Within DFT-r2SCAN, Ca2RhSnO6 (space group P21/c, #14) is found to have an effective mass m_n* for electrons 2° away from the c axis of 4.7 m0 and an effective mass of electrons along the crystallographic b axis of 11 m0.
calcite-type AlBO3 (space group R-3c) was studied in DFT-r2SCAN, where its m_e* (∥ ab) equals 1.0 m0 and its m_e*[001] equals 1.1 m0.
Ba2PdCl6 (space group P21/c, #14) was studied in r²SCAN+rVV10, where its m_e*[001] equals 6.4 m0, its effective mass of electrons along the crystallographic b axis equals 12 m0 and its electron effective mass along [100] equals 44 m0.
Ra2CuMn(P2O7)2 (space group P1, #1) was studied in r²SCAN+U, where its electron effective mass along [100] equals 10 m0.
Within DFT-r2SCAN, dibarium germanate (Ba2GeO4) (space group P21/c, #14) is found to have a conduction-band effective mass at 8° from [10−1] of 0.41 m0, a conduction-band effective mass at 4° from [101] of 0.48 m0 and an effective mass of electrons along the crystallographic b axis of 0.49 m0.
ZrSe2Cl12 (space group Fdd2, #43) was studied in r²SCAN+rVV10, where its effective mass of electrons along the crystallographic b axis equals 10 m0, its electron effective mass along [100] equals 12 m0 and its m_e*[001] equals 16 m0.
Within r²SCAN+rVV10, K2NbBr2Cl4 (space group C2/m) is found to have an effective electron mass at 7° to the a direction of 1.8 m0, an effective mass of electrons along the crystallographic b axis of 2.2 m0 and a m_e* at 7° from the ab-plane normal of 4.1 m0.
Gd2WO6 (space group P212121, #19) was studied in DFT-r2SCAN, where its electron effective mass along [100] equals 4.2 m0, its effective mass of electrons along the crystallographic b axis equals 20 m0 and its m_e*[001] equals 44 m0.